Within r2SCAN+rVV10 with HSE06 band edges, P6422 TaSi2(10-10) deposited on R3m Ga3PO7(11-20) (remark: this method failed a lab check: a barrier's change between two metals on one substrate) is found to have an electron injection barrier of 0.779 eV and a hole injection barrier of 4.69 eV.
C2/m Ni3Sn4(001) deposited on F-43m GaSb(100) was studied in r2SCAN+rVV10 with HSE06 band edges (remark: this method failed a lab check: a barrier's change between two metals on one substrate), where its electron injection barrier equals 0.591 eV and its hole injection barrier equals 0.0236 eV.
Within r2SCAN+rVV10 with HSE06 band edges, I4/m Ti5Te4(110) deposited on P-3m1 CaZn2As2(0001) (remark: this method failed a lab check: a barrier's change between two metals on one substrate) is found to have an electron injection barrier of 0.874 eV and a hole injection barrier of 0.340 eV.
Fm-3m Pd(100) deposited on Pmc21 AlInN2(100) [wurtzite (11-20)], fit 3 was studied in r2SCAN+rVV10 with HSE06 band edges (remark: this method failed a lab check: a barrier's change between two metals on one substrate), where its electron injection barrier equals 0.993 eV and its hole injection barrier equals 1.52 eV.
Within r2SCAN+rVV10 with HSE06 band edges, Fm-3m VN(100) deposited on I4/mmm Ba3In2O6(001) (remark: this method failed a lab check: a barrier's change between two metals on one substrate) is found to have an electron injection barrier of -0.558 eV and a hole injection barrier of 2.67 eV.
the Td-WTe2/1L α-In2Se3 (tetrahedral In down) junction was studied in r2SCAN+rVV10 with HSE06 band edges (remark: this method failed a lab check: a barrier's change between two contacts, against spectra), where its electron injection barrier equals 0.800 eV and its hole injection barrier equals 0.738 eV.
ZrSi2 on a Si(110) substrate, with Er segregation was studied in r2SCAN with HSE06 band edges (remark: this method failed a lab check: a barrier's change on adding atoms; 4f levels left out), where its electron injection barrier equals 0.505 eV and its hole injection barrier equals 0.614 eV.
Within r2SCAN+rVV10 with HSE06 band edges, Pm-3m ZrIr3(100) deposited on P63/mmc CuAlO2(10-10) (remark: this method failed a lab check: a barrier's change between two metals on one substrate) is found to have an electron injection barrier of 1.67 eV and a hole injection barrier of 1.83 eV.
P63/mcm Y5Ge3(10-10) deposited on P-3m1 MgAl2C2(10-11) was studied in r2SCAN+rVV10 with HSE06 band edges (remark: this method failed a lab check: a barrier's change between two metals on one substrate), where its electron injection barrier equals 1.06 eV and its hole injection barrier equals 1.47 eV.
Within r2SCAN+rVV10 with HSE06 band edges, Pmmn Cu3Al(021) on P63/m Ba4Ta2O9(0001) (remark: this method failed a lab check: a barrier's change between two metals on one substrate) is found to have an electron injection barrier of 4.76 eV and a hole injection barrier of 0.838 eV.
I4/mmm Pt2Si(101) on Fd-3m Ge(111) was studied in r2SCAN+rVV10 with HSE06 band edges (remark: this method failed a lab check: a barrier's change between two metals on one substrate), where its electron injection barrier equals 0.870 eV and its hole injection barrier equals -0.199 eV.
Within r2SCAN with HSE06 band edges, Ru on ZnSe(110) (remark: this method failed a lab check: a barrier's change between two contacts on one III–V crystal; this method failed a lab check: a barrier's change between two nitrides or other such compounds on Si or Ge) is found to have an electron injection barrier of 0.681 eV and a hole injection barrier of 1.61 eV.
PtGe2 on a Cd2SeTe(110) substrate was studied in r2SCAN with HSE06 band edges (remark: this method failed a lab check: a barrier's change between two contacts on one III–V crystal; this method failed a lab check: a barrier's change between two nitrides or other such compounds on Si or Ge), where its electron injection barrier equals 0.0133 eV and its hole injection barrier equals 1.08 eV.
Within r2SCAN+rVV10 with HSE06 band edges, Cmcm ScGe2(010) deposited on Cmcm InPO4(011) (remark: this method failed a lab check: a barrier's change between two metals on one substrate) is found to have an electron injection barrier of 1.05 eV and a hole injection barrier of 3.48 eV.
Within r2SCAN+rVV10 with HSE06 band edges, P6/mmm YSi2(10-11) deposited on Pmc21 AlInN2(010) [wurtzite (10-10)] (remark: this method failed a lab check: a barrier's change between two metals on one substrate) is found to have an electron injection barrier of 0.350 eV and a hole injection barrier of 2.16 eV.
Within r2SCAN+rVV10 with HSE06 band edges, the Zn(10-10)/1L MoS2 junction (remark: this method failed a lab check: a barrier's change between two contacts, against spectra) is found to have an electron injection barrier of 0.495 eV and a hole injection barrier of 1.58 eV.
Fm-3m TiN(100) deposited on R-3m KErS2(10-14) was studied in r2SCAN+rVV10 with HSE06 band edges (remark: this method failed a lab check: a barrier's change between two metals on one substrate; 4f levels left out), where its electron injection barrier equals 0.501 eV and its hole injection barrier equals 2.70 eV.
Within r2SCAN with hybrid band edges, the 4H-SiC/amorphous Al2O3 interface (remark: a learned potential made the glass; this method failed a lab check: barrier for electrons) is found to have a conduction-band offset ΔEc (barrier for electrons) of 0.699 eV. Measurements on the interface of SiC with Al2O3 find a conduction band offset of 1.7 eV (Al2O3's edge is the higher, 4H-SiC).
Fm-3m Cu(100) on Pnma Ca2Sn(001) was studied in r2SCAN+rVV10 with HSE06 band edges (remark: this method failed a lab check: a barrier's change between two metals on one substrate), where its electron injection barrier equals 0.459 eV and its hole injection barrier equals -0.0793 eV.
Au on AlP(110) was studied in r2SCAN with HSE06 band edges (remark: this method failed a lab check: a barrier's change between two contacts on one III–V crystal; this method failed a lab check: a barrier's change between two nitrides or other such compounds on Si or Ge), where its electron injection barrier equals 1.00 eV and its hole injection barrier equals 1.26 eV.
Fm-3m Al(111) deposited on R-3 La4Ti3O12(0001) was studied in r2SCAN+rVV10 with HSE06 band edges (remark: this method failed a lab check: a barrier's change between two metals on one substrate), where its electron injection barrier equals 0.347 eV and its hole injection barrier equals 4.15 eV.
Within r2SCAN+rVV10 with HSE06 band edges, Pm-3m SrHg(111) on C2/c Nb2O5(100) (remark: this method failed a lab check: a barrier's change between two metals on one substrate) is found to have an electron injection barrier of 0.211 eV and a hole injection barrier of 3.90 eV.
the In(001)/1L α-In2Se3 (tetrahedral In down) junction was studied in r2SCAN+rVV10 with HSE06 band edges (remark: this method failed a lab check: a barrier's change between two contacts, against spectra), where its electron injection barrier equals 0.129 eV and its hole injection barrier equals 1.41 eV.
Within r2SCAN+rVV10 with HSE06 band edges, I4/mmm Mn2Au(001) deposited on F-43m GaN(100) (remark: this method failed a lab check: a barrier's change between two metals on one substrate) is found to have an electron injection barrier of 0.611 eV and a hole injection barrier of 2.39 eV.